Within r²SCAN+U, Sr2Mn2O5 (Pbam, #55) is found to have a magnetization M of 0.00 Bohr magnetons per atom.
Lu2VO5 (C2/c, #15) was studied in r²SCAN+U, where its mean atomic volume equals 13.3 A^3/atom.
AlNbMoO7 (P-1, #2) was studied in r²SCAN+rVV10, where its magnetization M equals 0.00 Bohr magnetons per atom.
Ta2WO7 (C2/m, #12) was studied in r²SCAN+rVV10, where its formation energy per atom equals -2.75 eV atom⁻¹.